Calculated properties

A C atom (bonded to 3 H and C; one of 3 alike) of intact adsorbed NEt3 on dried amorphous SiO$_2$ surface with strained, exposed Si and a free OH density of 1.4 nm⁻² (coverage = 0.69/nm2) was studied in r2SCAN ΔSCF on r2SCAN+rVV10 geometries (remark: not checked against measurements; one small patch, and a learned potential made the glass; the surface is metastable, as it has a lower form), where its core-level C 1s binding-energy shift (relative to C bonded to 3 H and C in gaseous NEt3) equals 0.46 eV, its initial-state part of the C 1s shift (relative to C bonded to 3 H and C in gaseous NEt3) equals 1.27 eV and its final-state (screening) part of the C 1s shift (relative to C bonded to 3 H and C in gaseous NEt3) equals -0.81 eV.